Computed values

| crystal | space group | functional | density of states within about 0.4 eV of the Fermi level [states/eV per atom] | spin polarisation near the Fermi level [%] | largest spin moment on one atom [μB] |
|---|---|---|---|---|---|
| Rh6MnTi5 | P2/m | r²SCAN | 0.838 | -8.73 | 4.110 |